{"formula": "CaLa2N", "sg": "R3m, no. 160", "xc": "r²SCAN+rVV10", "remark": "metallic, and in good metals electrons carry most of the heat", "bulk over shear modulus": 2.39, "longitudinal sound speed [km/s]": 3.57, "transverse sound speed [km/s]": 1.85, "mean sound speed [km/s]": 2.07, "Debye temperature [K]": 199, "minimum lattice thermal conductivity [W/(m K)]": 0.42}
{"formula": "LaMn2GeSi", "sg": "I4mm, no. 107", "xc": "DFT-r2SCAN", "remark": "metallic, and in good metals electrons carry most of the heat", "bulk over shear modulus": 1.32, "longitudinal sound speed [km/s]": 5.23, "transverse sound speed [km/s]": 3.21, "mean sound speed [km/s]": 3.54, "Debye temperature [K]": 394, "minimum lattice thermal conductivity [W/(m K)]": 0.91}
{"formula": "Sc4C2BiS", "sg": "P-6m2, no. 187", "xc": "DFT-r2SCAN", "remark": "metallic, and in good metals electrons carry most of the heat", "bulk over shear modulus": 1.57, "longitudinal sound speed [km/s]": 6.14, "transverse sound speed [km/s]": 3.61, "mean sound speed [km/s]": 4.00, "Debye temperature [K]": 462, "minimum lattice thermal conductivity [W/(m K)]": 1.1}
{"formula": "V3S2", "sg": "I4/mmm, no. 139", "xc": "r²SCAN+rVV10", "remark": "metallic, and in good metals electrons carry most of the heat", "bulk over shear modulus": 1.11, "longitudinal sound speed [km/s]": 5.35, "transverse sound speed [km/s]": 3.42, "mean sound speed [km/s]": 3.76, "Debye temperature [K]": 455, "minimum lattice thermal conductivity [W/(m K)]": 1.1}
{"formula": "Zr2Rh2Ga3", "sg": "C2/m, no. 12", "xc": "DFT-r2SCAN", "remark": "metallic, and in good metals electrons carry most of the heat", "bulk over shear modulus": 2.28, "longitudinal sound speed [km/s]": 5.36, "transverse sound speed [km/s]": 2.82, "mean sound speed [km/s]": 3.15, "Debye temperature [K]": 367, "minimum lattice thermal conductivity [W/(m K)]": 0.93}
{"formula": "C8H20S2Si2", "sg": "P-1, no. 2", "xc": "r²SCAN+rVV10", "bulk over shear modulus": 2.30, "longitudinal sound speed [km/s]": 3.37, "transverse sound speed [km/s]": 1.77, "mean sound speed [km/s]": 1.98, "Debye temperature [K]": 274, "minimum lattice thermal conductivity [W/(m K)]": 0.83}
{"formula": "C4H7KO6", "sg": "Cc, no. 9", "xc": "r²SCAN+rVV10", "bulk over shear modulus": 2.43, "longitudinal sound speed [km/s]": 4.98, "transverse sound speed [km/s]": 2.57, "mean sound speed [km/s]": 2.88, "Debye temperature [K]": 403, "minimum lattice thermal conductivity [W/(m K)]": 1.2}
{"formula": "Ba2PtGa", "sg": "P21/m, no. 11", "xc": "DFT-r2SCAN", "remark": "metallic, and in good metals electrons carry most of the heat", "bulk over shear modulus": 6.45, "longitudinal sound speed [km/s]": 2.38, "transverse sound speed [km/s]": 0.85, "mean sound speed [km/s]": 0.97, "Debye temperature [K]": 90, "minimum lattice thermal conductivity [W/(m K)]": 0.22}
{"formula": "MnPd6Al", "sg": "P4/mmm", "xc": "DFT-r2SCAN", "remark": "metallic, and in good metals electrons carry most of the heat", "bulk over shear modulus": 3.35, "longitudinal sound speed [km/s]": 4.84, "transverse sound speed [km/s]": 2.24, "mean sound speed [km/s]": 2.52, "Debye temperature [K]": 307, "minimum lattice thermal conductivity [W/(m K)]": 0.87}
{"formula": "BiGeTe3", "sg": "P21/m, no. 11", "xc": "r²SCAN+rVV10", "remark": "metallic, and in good metals electrons carry most of the heat", "bulk over shear modulus": 3.18, "longitudinal sound speed [km/s]": 2.53, "transverse sound speed [km/s]": 1.19, "mean sound speed [km/s]": 1.34, "Debye temperature [K]": 126, "minimum lattice thermal conductivity [W/(m K)]": 0.27}
{"formula": "FeGa2SeS3", "sg": "P1, no. 1", "xc": "DFT-r2SCAN", "bulk over shear modulus": 1.75, "longitudinal sound speed [km/s]": 4.52, "transverse sound speed [km/s]": 2.58, "mean sound speed [km/s]": 2.86, "Debye temperature [K]": 304, "minimum lattice thermal conductivity [W/(m K)]": 0.69}
{"formula": "Pd6CuZn", "sg": "P4/mmm", "xc": "DFT-r2SCAN", "remark": "metallic, and in good metals electrons carry most of the heat", "bulk over shear modulus": 4.05, "longitudinal sound speed [km/s]": 4.57, "transverse sound speed [km/s]": 1.97, "mean sound speed [km/s]": 2.22, "Debye temperature [K]": 273, "minimum lattice thermal conductivity [W/(m K)]": 0.80}